Calculated properties

HSE gives a neutral Ir vacancy in Ca2Ir2GeSi in P4mm (24-atom cell) a density of states within about 0.4 eV of the Fermi level of 0.398 states/eV per atom.

GGA-PBEsol predicts that a (0001) film of Zn2PdMg4 (about 7 Å thick (on the ordered crystal's own axes), with In for the outermost Mg) has a work function of 4.49 eV.

rev-vdW-DF2 gives Sn2Nb2Te5SSe2 in Cm (remark: doubtful: it includes the strain energy of another functional's geometry) an energy of formation of -0.35 eV per atom.

rev-vdW-DF2 gives the (11-20) surface of Ti4AuAsN2 in P-6m2 (4.6 Å film) a theoretical band gap of 0.00 eV.

DFT-LDA gives Ni incorporated on the Cu sublattice (site 1 of 3) in InCu5 in Cmmm (1 in 30) a density of states within about 0.4 eV of the Fermi level of 0.315 states/eV per atom.

DFT-LDA predicts that the (110) surface plane of Bi4Rh in P4/nbm (19.9 Å film) (remark: doubtful) has a density of states within about 0.2 eV of the Fermi level of 0.518 states/eV per atom.

r²SCAN+rVV10 predicts that the (11-20) surface plane of Zn2CdMgTe4 in P3m1 (4.4 Å film) has a theoretical band gap of 3.03 eV.

GGA-PBEsol predicts that a (10-11) film of VSn (about 8 Å thick, with Pb for the outermost Sn) has a mean distance to the nearest neighbour of 2.576 Å, a height between the outermost atoms of 7.215 Å and a distance from a replaced site to the nearest atom of the rest of the film of 2.761 Å.